Calculated properties

amorphous Al2O3 with 7.2 OH per 100 Å² of surface, WCl5 adsorbed on a full inhibitor layer of (dimethylamino)trimethylsilane (bound by SiMe3(NMe2) + H* → SiC3H9* + C2H7N; 2.7 per nm²), 1.11 nm² supercell by transition-state theory on rev-vdW-DF2//r2SCAN+rVV10 (remark: not checked against measurements; one patch of a glass that a learned potential made; the slab has a lower form; with estimated vibrations) => log10 of the molecular desorption rate constant in s⁻¹ at 250 °C 12.6
amorphous TiO2 with 4.1 OH per 100 Å² of surface, tricarbonyl(trimethylenemethane)ruthenium adsorbed on a full inhibitor layer of pyridine (bound by pyridine + H* → C5H6N*; 1.4 per nm²), less one molecule per cell,, 1.46 nm² supercell by transition-state theory on rev-vdW-DF2//r2SCAN+rVV10 (remark: not checked against measurements; one patch of a glass that a learned potential made; with estimated vibrations) => log10 of the molecular desorption rate constant in s⁻¹ at 150 °C 12.2
bare platinum(111), tetrakis(dimethylamido)hafnium adsorbed on a full inhibitor layer of aniline (bound by aniline → aniline*; 1.8 per nm²), 1.67 nm² supercell by transition-state theory on rev-vdW-DF2//r2SCAN+rVV10 (remark: not checked against measurements; with estimated vibrations) => log10 of the molecular desorption rate constant in s⁻¹ at 150 °C 10.8
bare ruthenium(0001), tetrakis(ethylmethylamido)hafnium adsorbed on a full inhibitor layer of butanal (bound by butanal → C4H7O* + ½ H2; 3.8 per nm²), 1.57 nm² supercell by transition-state theory on optB88-vdW//r2SCAN+rVV10 (remark: not checked against measurements; with estimated vibrations) => log10 of the molecular desorption rate constant in s⁻¹ at 150 °C 9.3, log10 of the molecular desorption rate constant in s⁻¹ at 250 °C 11.5, log10 of the molecular desorption rate constant in s⁻¹ at 350 °C 12.9
bare (100) face of TiN, bis(ethylcyclopentadienyl)ruthenium adsorbed on a full inhibitor layer of 1-hexyne (bound by BuCCH → C6H9* + ½ H2; 5.6 per nm²), 1.78 nm² supercell by transition-state theory on optB88-vdW//r2SCAN+rVV10 (remark: not checked against measurements; with estimated vibrations) => log10 of the molecular desorption rate constant in s⁻¹ at 150 °C 11.0, log10 of the molecular desorption rate constant in s⁻¹ at 250 °C 12.4
SiOCH model surface of methylated a-SiO2 (2.8 Si-CH3/nm², 1.4 OH/nm²), SiH2I2 adsorbed on a full inhibitor layer of (dimethylamino)trimethylsilane (bound by SiMe3(NMe2) + H* → SiC3H9* + C2H7N; 0.7 per nm²), 1.45 nm² supercell by transition-state theory on HSE06-D3(BJ)//r2SCAN+rVV10 (remark: not checked against measurements; one patch of a glass that a learned potential made; the slab may have a lower form; with estimated vibrations) => log10 of the molecular desorption rate constant in s⁻¹ at 250 °C 10.6, log10 of the molecular desorption rate constant in s⁻¹ at 400 °C 12.0, log10 of the molecular desorption rate constant in s⁻¹ at 550 °C 12.9
bare W(110), methoxo(methyl)bis(methylcyclopentadienyl)hafnium adsorbed on a full inhibitor layer of butanal (bound by butanal → C4H7O* + ½ H2; 4.0 per nm²), 1.48 nm² cell by transition-state theory on rev-vdW-DF2//r2SCAN+rVV10 (remark: not checked against measurements; with estimated vibrations) => log10 of the molecular desorption rate constant in s⁻¹ at 150 °C 12.7
bare molybdenum(110), bis(tert-butylimido)bis(dimethylamido)molybdenum adsorbed on a full inhibitor layer of pyridine (bound by pyridine → C5H4N* + ½ H2; 4.6 per nm²), less one molecule per cell,, 1.54 nm² supercell by transition-state theory on rev-vdW-DF2//r2SCAN+rVV10 (remark: not checked against measurements; its electronic state is in doubt; with estimated vibrations) => log10 of the molecular desorption rate constant in s⁻¹ at 150 °C 11.6
amorphous Si3N4 with 4.3×10¹⁴ cm⁻² NH2 and 4.3×10¹⁴ cm⁻² NH, tricarbonyl(2,3-dimethylbutadiene)ruthenium adsorbed on a full inhibitor layer of acetic acid (bound by AcOH + NH2* → C2H3O2* + NH3; 4.3 per nm²), 1.16 nm² supercell by transition-state theory on rev-vdW-DF2//r2SCAN+rVV10 (remark: not checked against measurements; one patch of a glass that a learned potential made; the slab has a lower form; with estimated vibrations) => log10 of the molecular desorption rate constant in s⁻¹ at 150 °C 12.5
amorphous HfO2 with 6.7 OH per 100 Å² of surface, full inhibitor layer of diethyl disulfide (bound by Et2S2 → Et2S2*), 1.19 nm² supercell, coverage of 0.8 molecules/nm² by transition-state theory on r2SCAN+rVV10 (remark: this method missed its lab check on layers' densities and losses; one more molecule would fit; one patch of a glass that a learned potential made; this layer may not form) => log10 of the molecular desorption rate constant in s⁻¹ at 150 °C 3.6, log10 of the molecular desorption rate constant in s⁻¹ at 250 °C 6.3, log10 of the molecular desorption rate constant in s⁻¹ at 350 °C 8.0, log10 of the molecular desorption rate constant in s⁻¹ at 450 °C 9.3
bare Cu(111), dichlorobis(cyclopentadienyl)hafnium adsorbed on a full inhibitor layer of aniline (bound by aniline → C6H6N* + ½ H2; 5.4 per nm²), 1.48 nm² cell by transition-state theory on optB88-vdW//r2SCAN+rVV10 (remark: not checked against measurements; with estimated vibrations) => log10 of the molecular desorption rate constant in s⁻¹ at 150 °C 11.7, log10 of the molecular desorption rate constant in s⁻¹ at 250 °C 12.8
silicon (100) surface, 2×1 dimer reconstruction, with one hydrogen atom on each dimer atom, tricarbonyl(trimethylenemethane)ruthenium adsorbed, 1.18 nm² supercell by transition-state theory on HSE06-D3(BJ)//r2SCAN+rVV10 (remark: not checked against measurements) => log10 of the molecular desorption rate constant in s⁻¹ at 150 °C 12.4